Calculated properties

low-density a-InGaZnO4 (ρ = 4.75 g/cm³), In atom (with a share of the trapped electrons; neighbours O at 2.09, 2.18, 2.26 and 2.38 Å; nearest metal In at 2.84 Å; 1.64 Å from the defect) at an O vacancy holding one H (charge -1; as H on metal; the missing O was bonded to 3 In; nearest metals In at 1.6 Å, In at 1.9 Å, In at 2.1 Å, Zn at 3.0 Å and Zn at 3.3 Å) | r2SCAN ΔSCF (remark: not checked against measurements; a learned potential made the glass; it may ionize in a larger cell; metals trap two of the electrons, and in HSE06 such forms are almost never as stable as charge +1; without the cell's charged background, about 0.2 eV higher per unit of positive charge) | core-level In 3d binding-energy shift (relative to its element's mean in the defect-free film) -0.97 eV